When an Al atom (bonded to 4 O at 1.73 to 1.84 Å; 3.1 Å from the defect's centre; 2.9 Å into the amorphous Al2O3 from the interface) at interstitial H (charge -1; 2.2 Å into the amorphous Al2O3 from the interface) in a stack of all-amorphous Al$_2$O$_3$-on-SiO$_2$ stack is calculated with HSE06 ΔSCF (remark: atoms' shifts narrowly missed their lab check; one small model of the interface; includes a wider rearrangement of the stack; the frozen core made Al's shifts 12% off in test molecules), the core-level shift (CLS) of Al 2p from its mean binding energy inside the pristine (defect-free) amorphous Al$_2$O$_3$ is 0.17 eV.